formula & space group & case & functional & remark & result & measured \\
\hline
rhombohedral SrCaSe₂ & R-3m & temperature: 300, grain: 20 & r2SCAN+rVV10 & - & κ_L along the highest-κ direction at 300 K (r2SCAN, BTE) 9.98 W/m-K; isotope-pure κ_ph at T = 300 K, averaged over directions (BTE, r2SCAN) 10.35 W/m-K; 4-phonon to total scattering rate ratio for heat-carrying modes (phonon BTE, r2SCAN, 300 K) 13.0 %; phonon MFP at 50% of cumulative κ_L at 300 K from the Boltzmann transport equation with r2SCAN 28.8 nm; a-axis lattice thermal conductivity at 300 K (r2SCAN, phonon BTE) 9.59 W/m-K; lattice thermal conductivity along the b axis at 300 K (BTE, r2SCAN) 9.59 W/m-K & - \\
rhombohedral CaYAs₂ & R-3m & spin-orbit: if heavy & r2SCAN with the coupling to phonons & - & γ (r2SCAN, with SOC correction if any) 8.41 mJ/(mol K²) & - \\
Cu3SnP7 & P21/m & temperature: 600, bands: hse06, carriers: electrons, doping: 19 & AMSET without the carriers' screening of phonons (r2SCAN's bands fitted to HSE06's, with spin-orbit coupling) & - & relative contribution of polar optical phonons to electron scattering in the pure crystal at 600 K 87 %; polar optical phonon scattering rate of electrons in the pure crystal at 600 K 15.4 per ps; σ (AMSET, n_e = 10¹⁹ cm⁻³, T = 600 K) 254 S/cm; S (AMSET, n_e = 10¹⁹ cm⁻³, T = 600 K) -344 μV/K & - \\
K2MgS2 & Ibam & temperature: 300 & r²SCAN & - & c-axis κ_lat at 300 K from first-principles Boltzmann transport (r²SCAN) 2.25 W/m-K & - \\
zeta-dimanganese nitride & - & - & r²SCAN & - & net magnetic moment μ 0.00 μ_B/atom & - \\
MgCu6Zn5 & P-3m1 & - & r2SCAN, Reuss's bound at 300 K & - & bulk modulus in the Reuss approximation at T = 300 K from the r2SCAN meta-GGA 109.7 GPa & - \\
rhombohedral Sr₂Y₂N₃ & R-3m & - & r²SCAN & - & mass per unit volume 4.69 g/cc; energy above the convex hull of competing phases 58 meV per atom; E_coh 5.10 eV atom⁻¹; D(E_F) 0.10 per eV per atom & - \\
hexagonal tungsten trioxide (WO₃) & P6₃ & (21-30) facet & r2SCAN+U & - & surface energy σ 0.83 J m-2 & - \\
SnP & I4mm & - & r²SCAN & - & rms Fermi velocity 13.90 10⁵ m/s; plasma energy along the a direction 8.85 eV; ħω_p,b 8.85 eV; ω_p (E ∥ c) 2.88 eV & - \\
monoclinic lanthanum niobate (LaNbO₄) & P2₁ & - & r²SCAN & - & mass per unit volume 5.96 g/cc; energy above the convex hull of competing phases 31 meV per atom; E_coh 7.01 eV atom⁻¹ & LaNbO4 (monoclinic, C2/c): density 5.906 g/cm³ (powder, X-ray density, XRD unit cell) \\
hexagonal TiCoB & P-62m & treated as non-magnetic & r²SCAN & - & E_form -0.68 eV atom⁻¹ & - \\
hexagonal TiWN₂(10-11) & P6₃/mmc & - & PBEsol & - & work function Φ 3.17 eV & - \\
monoclinic KNaCu₆S₄ & C2/m & - & r2SCAN+rVV10 & - & mass per unit volume 4.75 g/cc; energy above the convex hull of competing phases 24 meV per atom; E_coh 3.80 eV atom⁻¹ & - \\
Cd2GeTe4 & I-4 & temperature: 300, mass of: Cd, mass: 200.6 & Boltzmann equation in r2SCAN+rVV10, with Cd's mass set to 200.6 & - & wave-like tunneling fraction of the lattice thermal conductivity at 300 K from the Boltzmann transport equation in r2SCAN with the mass of one element altered 1.82 %; four-phonon contribution to the total scattering rate of heat-carrying phonons at 300 K with one element's mass modified (BTE, r2SCAN) 12.5 %; κ-weighted median phonon MFP at 300 K with mass substitution on one element (Boltzmann transport, r2SCAN meta-GGA) 67.6 nm; κ_L along a at 300 K (BTE, r2SCAN, one element's mass modified) 2.53 W/m-K; b-axis lattice thermal conductivity at 300 K (BTE, r2SCAN) with the atomic mass of one element changed 2.53 W/m-K; c-axis lattice thermal conductivity at 300 K from the Boltzmann transport equation in r2SCAN with the atomic mass of one element altered 1.41 W/m-K & - \\
hexagonal TiMoB₄ & P6/mmm & spin-orbit: if heavy & linear response in r2SCAN & - & electron-phonon mass enhancement parameter λ 0.74 & - \\
rhombohedral CuBeAlO₃ & R3m & - & HSE06 & - & theoretical band gap 3.78 eV & - \\
trigonal Na₂Ca₂N & P-3m1 & - & r2SCAN+rVV10 & - & net magnetic moment μ 0.00 μ_B/atom & - \\
rhombohedral Zr₃BeB₅ & R32 & - & r²SCAN & - & E_form -0.94 eV atom⁻¹ & - \\
rhombohedral SrGeSF & R-3m & - & r2SCAN+rVV10 & without spin-orbit coupling & theoretical band gap 0.05 eV & - \\
SiTe2O8 & P2/c & - & HSE06 & - & E_form -1.33 eV atom⁻¹ & - \\
NaCl-type gallium nitride & - & - & r²SCAN & - & bulk modulus 244 GPa & bulk modulus 208 GPa (rock salt, high-pressure phase, bulk sample, high-pressure X-ray diffraction) \\
SbNOF6 & P1 & - & r2SCAN+rVV10 & - & modulus of elasticity in shear 9 GPa; Young's modulus 25 GPa & - \\
rhombohedral BaAgInTe₂ & R3m & - & r²SCAN & - & bulk modulus 32 GPa & - \\
trigonal germanium selenide (GeSe) & P3m1 & - & TASK & - & TASK-calculated energy separation between the lowest direct gap and the fundamental gap 0.96 eV & - \\
trigonal TiNb₂C₃ & P-3m1 & - & r2SCAN with the coupling to phonons & - & r2SCAN Sommerfeld coefficient 6.81 mJ/(mol K²) & - \\
monoclinic Li₄In₇AlGe₄Sb₄ & P2 & - & r2SCAN+rVV10 & - & cell volume per atom 25.8 Å3/atom & - \\
orthorhombic K₂CaHgBiAs & Pmc2₁ & - & r2SCAN+rVV10 & - & net magnetic moment μ 0.00 μ_B/atom & - \\
trigonal Co₂AlGe₂ & P-3m1 & - & r2SCAN+rVV10 & - & E_form -0.19 eV atom⁻¹ & - \\
rhombohedral CoNiSi₄ & R-3m & - & r²SCAN & - & cell volume per atom 12.7 Å3/atom & - \\
tetragonal AcThZn₂SiAsO₂ & P4mm & - & HSE06 & - & cell volume per atom 18.6 Å3/atom & - \\
Tl5SrTiNbSe8 & Pc & - & r2SCAN+rVV10 & - & net magnetic moment μ 0.00 μ_B/atom & - \\
Ru2Se3S & R-3 & - & r2SCAN+rVV10 & - & mass per unit volume 7.71 g/cc; energy above the convex hull of competing phases 40 meV per atom; E_coh 4.65 eV atom⁻¹ & - \\